Simulation summary

The reaction Ru(tmm)(CO)3 → RuC7H6O3* (in which the surface's O-H bond parts; Ru(tmm)(CO)3 = tricarbonyl(trimethylenemethane)ruthenium) at a full inhibitor layer of (dimethylamino)trimethylsilane (bound by SiMe3(NMe2) + H* → SiC3H9* + C2H7N; 3.1 per nm²) on hydroxylated monoclinic HfO2(-111), with 2.3 terminal OH and 2.3 bridging OH per nm² (1.31 nm² cell, gas at 10 Pa) was studied in transition-state theory on HSE06-D3(BJ)//r2SCAN+rVV10 (remark: not checked against measurements; a higher saddle may lie on the way; with estimated vibrations), where its Arrhenius activation energy of the reaction from the adsorbed state (250 °C) equals 3.48 eV, its log10 of the rate constant of the reaction from the adsorbed state in s⁻¹ (250 °C) equals -22.1 and its log10 of the forward rate per site in s⁻¹, ignoring the reverse reaction (250 °C) equals -32.1.
Within optB88-vdW//r2SCAN+rVV10, the reaction [C4H9O3P]H* + Ru(EtCp)2 → [C4H9O3P]Ru(EtCp)* + EtCpH (Ru(EtCp)2 = bis(ethylcyclopentadienyl)ruthenium) at a full inhibitor layer of butylphosphonic acid (bound by BuPO3H2 + OH* → PC4H10O3* + H2O; 3.8 per nm²), less one molecule per cell, on amorphous-like RuO2 layer on Ru(0001) with 3.8 surface OH per nm² (modelling Ru's native oxide) (simulation cell cross-section 1.57 nm²) (remark: not checked against measurements; its electronic state is in doubt; one patch of a glass that a learned potential made; the reference layer relaxed to a lower form) is found to have a reaction energy (from the separated reactants to the adsorbed products) of 0.02 eV and a reaction energy (from the separated reactants to the separated products) of 1.23 eV.